{"formula": "monoclinic ZrO2", "sg": "P21/c", "case": "C on O's site next to Cl on O's site, charge 0, spin 1/2, on the O site with 4 Zr at a mean 2.21 Å and the O site with 3 Zr at a mean 2.09 Å, about C1 symmetry, nucleus: Zr with 6 O at 2.03 to 2.22 Å and 1 Cl at 2.44 Å, 4.71 Å from the atom with the most spin", "xc": "PBEsol on HSE06 geometries", "remark": "this charge is never the stable one; the isotropic part is numerically unsure by about 3 MHz; the isotropic part lacks core polarization", "isotropic ⁹¹Zr hyperfine coupling a [MHz]": -13.7}